Calculated properties

formula; symmetry; functional; lowest q = 0 optical phonon frequency ν_opt (minus sign if imaginary) [cm-1]
La2AsSe; P4/mmm; AM05; 77.77
AlGeP; P3m1, trigonal; DFT-r2SCAN; 75.78
Pt2AgAu; P2/m; HISS; 66.36
Cd3S2Se; Cmc2_1, orthorhombic; Stillinger-Weber (force field); 87.14